Calculations on a neutral Ta interstitial in gallium tantalum selenide (GaTa4Se8) (F-43m, No. 216) (26-atom simulation cell, with respect to the elemental phases) with PET-OMAD-S (machine-learned potential) yield an E_f of 1.70 eV. Calculations on a neutral vacancy on the Lu sublattice (6-fold site) in gallium lutetium oxide (GaLuO3) (Cm, No. 8) (30-atom simulation cell, with respect to the elemental phases) with PBEsol yield an E_f of 10.87 eV. With PET-OMAD-S (machine-learned potential), we obtain for a neutral vacancy on the Ti sublattice (next to 8 Si and 4 Ti) in ordered TiSi0.875Ge0.125 (P2/m, No. 10) (32-atom simulation cell, with respect to the elemental phases) (remark: doubtful) an E_f of 1.41 eV. Calculations on a neutral vacancy on the Ni sublattice (site 2 of 2) in cobalt nickel silicide (CoNi3Si8) (Cmmm, No. 65) (24-atom simulation cell, with respect to the elemental phases) with r²SCAN yield an E_f of 2.95 eV. Calculations on a neutral Hf vacancy in C15 HfZn2 (Fd-3m) (24-atom cell, Zn-rich) with PBE (remark: doubtful: it includes the strain energy of another functional's geometry) yield an E_f of 0.84 eV. With PBEsol, we obtain for a neutral N interstitial in δ-titanium nitride (32-atom cell, N-rich growth conditions) an E_f of 4.72 eV. Calculations on a neutral Si vacancy (next to 1 Co and 3 Ni) in CoNi4Si10 (Immm) (30-atom cell, from the pure elements) with PBE yield an E_f of 1.25 eV. Calculations on a neutral Sn-on-Si antisite (next to 1 Ge, 2 Si and 1 Sn) in SnGeSi6 (P-42m) (32-atom cell, from the pure elements) with PET-MAD-S 1.6 (machine-learned potential) yield an E_f of 0.40 eV. Calculations on a neutral Bi-on-Te antisite in bismuth oxytelluride (I4/mmm, No. 139) (25-atom simulation cell, with respect to the elemental phases) with LDA yield an E_f of 1.53 eV. With PBEsol, we obtain for a neutral vacancy on the Ga sublattice (site 2 of 3) in indium gallium aluminum nitride (InGa3Al2N6) (P3m1, No. 156) (36-atom simulation cell, with respect to the elemental phases) (remark: doubtful: it includes the strain energy of another functional's geometry) an E_f of 7.71 eV. Calculations on a neutral vacancy on the O sublattice (site 2 of 5) in ordered Mg0.2Zn0.8O (R3m, No. 160) (30-atom simulation cell, with respect to the elemental phases) with MACE-MPA-0+D3(BJ) (machine-learned potential) yield an E_f of 4.93 eV. Calculations on a neutral S vacancy in ReSTe (I-4m2) (24-atom cell, from the pure elements) with revPBE (remark: doubtful: it includes the strain energy of another functional's geometry) yield an E_f of 3.16 eV.